Calculated properties

Q: What does r2SCAN+rVV10 give for Ti2CCl2 MXene?
A: The net spin moment is 0.00 μ_B/atom.

Task: estimate the GGA-PBE result for CsFeO2 [Cmce].
Answer: calculated min. direct gap 1.59 eV

Q: What does r2SCAN+U give for Cr5O8 [P-1]?
A: The ρ_calc is 5.06 g/cc, the signed distance to the hull of all other phases (positive above) is 28 meV per atom and the electronic DOS g(E_F) is 0.06 per eV per atom.

Q: What does r²SCAN give for FeRhSi [Pnma]?
A: The net spin moment is 0.00 μ_B/atom.

Task: estimate the r2SCAN+U result for MgHf5V4F30 [R-3].
Answer: shear modulus 19.7 GPa and E 33 GPa

Task: estimate the r²SCAN result for Cu2O [Fd-3m].
Answer: formation energy from the elements -0.27 eV atom⁻¹
In the lab, Cu2O (cuprite, Pn-3m) shows a formation enthalpy of -168.6 kJ/mol (298 K).

Task: estimate the r2SCAN+U result for LiFeSnO4 [Pmc2_1].
Answer: formation energy from the elements -1.92 eV atom⁻¹

Q: What does r2SCAN+rVV10 give for RbMnSbSe3 [Cmc21]?
A: The net spin moment is 0.00 μ_B/atom.

Q: What does r2SCAN+rVV10 give for clinopyroxene CoGeO3?
A: The net spin moment is 0.00 μ_B/atom.

Task: estimate the r²SCAN result for Pb2CuF6 [I4/mmm].
Answer: net spin moment 0.11 μ_B/atom

Q: What does GGA-PBE give for CrVF5 [C2/c]?
A: The largest atom-resolved magnetic moment is 2.36 μ_B, the magnetization is 0.00 T and the magnetic energy difference ΔE = E_other − E_FM (lowest-energy other order) is -10 meV per magnetic atom.
In experiments on it, the saturation moment per atom is 0.123 μB.

Q: What does r2SCAN+rVV10 give for SnAs4Te4 [P-3m1]?
A: The cell volume per atom is 26.7 Å³ per atom.